formula	case	theory	remark	minimum adsorbate–surface C–Al distance [Å]	carbon–hydrogen bond length in the adsorbate [Å]
CH3-precovered (4.1 nm⁻²), Al-terminated θ-CuAl2(001) with adsorbed CH2	supercell area of 1.46 nm²	rev-vdW-DF2	the surface itself rearranges	1.98	1.10